r²SCAN gives Cd on Hf's site in monoclinic HfO2 [P21/c] (charge 0) (remark: such values missed their lab check, which had only other elements) an initial-state Hf 4f core-level binding-energy shift relative to the perfect crystal (single atom 3.4 Å from the defect center, lower value of the 2 inequivalent sites at that distance) of -0.24 eV, a Hf 4f BE(defective) − BE(pristine), initial state only, single atom, higher-valued of 2 kinds of site at 3.4 Å from the defect centre of -0.13 eV, a Hf 4f BE shift vs. the defect-free crystal in the initial-state approximation (single atom 3.5 Å from the defect centre, 3rd highest in value of 3 environments at this distance) of -0.21 eV, a Hf 4f binding-energy shift from the defect-free crystal in the initial-state approximation (average of 2 atoms 3.5 Å from the defect center, 2nd highest shift of 3 distinct groups at that distance) of 0.01 eV, an initial-state Hf 4f core-level binding-energy shift relative to the perfect crystal (single atom 3.5 Å from the defect center, highest value among 3 inequivalent sites at that distance) of 0.13 eV and an initial-state chemical shift of the hafnium 4f binding energy for one atom 3.9 Å from the centre of the defect, referenced to the perfect lattice of -0.27 eV. r2SCAN on HSE06 geometries predicts that the point defect Ag_Si in 4H-SiC [P63mc, No. 186] (4H polytype, charge -2, spin 1/2, on the hexagonal site of Si, about C1 symmetry, nucleus: C with 3 Si at 1.81 to 1.83 Å and 1 Ag at 2.14 Å, 3.44 Å from the atom with the most spin) (remark: in a test radical the isotropic part was over 25% off the all-electron value) has an isotropic ¹³C hyperfine coupling constant of 38.1 MHz and a dipolar ¹³C hyperfine coupling constant T (A∥ = a_iso + 2T) of 22.7 MHz.